PBE gives Sc$_{2}$O$_{2}$Se (No. 139) a mean electron effective mass of 3.03 electron masses.

PBE predicts that VWSb$_{2}$ (No. 164) has a net magnetic moment of 0.22 μB per atom.

rigid-ion Morse (force field) gives SnO$_{2}$ (No. 87) (uniaxial strain ε = +0.8% along [001]) an energy relative to the unstrained cell of 0.843 meV/atom and a uniaxial stress, positive in tension of 2.245 GPa.

PBEsol predicts that TiMo$_{2}$SnS$_{8}$ (No. 12) has a lattice constant a of 11.45 Å, a lattice constant b of 6.461 Å, a lattice constant c of 7.376 Å, a density of 4.355 g/cm³, a mean distance to the nearest neighbour of 2.414 Å and a β of the conventional cell of 120.7 °.

LDA gives NaCuO (No. 139) ((001)-plane biaxial strain: +2%, cell clamped out of plane) a mean electron effective mass of 0.59 electron masses.

PBE gives beta-Sn$_{3}$N$_{4}$ (No. 176) (uniaxial strain ε = -3% along [0001]) a mean transverse strain of 0.787 %.

PET-OMAD-S (machine-learned potential) predicts that BN (Fmm2) (remark: doubtful: it includes the strain energy of another functional's geometry) has an energy relative to the R3m structure of 1.20 meV/atom.

PBEsol gives HfZr$_{3}$O$_{8}$ (No. 115) (-0.8% biaxial strain parallel to (001)) a computed band gap of 4.16 eV.